Calculated properties

A Zn atom (bonded to 4 O; 3.52 Å from the defect) at interstitial H (charge +1; as a hydroxyl; nearest metals Zn at 2.2 Å, Zn at 2.4 Å, Ga at 2.4 Å, In at 2.7 Å and Zn at 2.8 Å) in amorphous 1:3:6 indium-gallium-zinc oxide was studied in LAK on r2SCAN geometries (remark: such values missed their lab check; a learned potential made the glass), where its quadrupole coupling C_Q of ⁶⁷Zn equals -30.6 MHz.

Within HSE06 on r2SCAN geometries, a Zn atom (with a share of the trapped electrons; neighbours O at 1.92, 2.00 and 2.16 Å; nearest metal In at 2.63 Å; 1.57 Å from the defect) at an O vacancy with one H 4.1 Å away (charge -1; as H on metal; the missing O was bonded to 2 In and 2 Zn; the metals nearest to the vacant site are Zn at 1.6 Å, In at 1.8 Å, In at 2.5 Å, In at 3.1 Å and Zn at 3.3 Å) in amorphous In-Zn oxide (In:Zn = 1:1) (remark: such values missed their lab check; a learned potential made the glass; metals trap two of the electrons, and in HSE06 such forms are almost never as stable as charge +1; the sign means little, as η is near 1) is found to have a quadrupole coupling C_Q of ⁶⁷Zn of 21.4 MHz and a field-gradient asymmetry η of 0.85.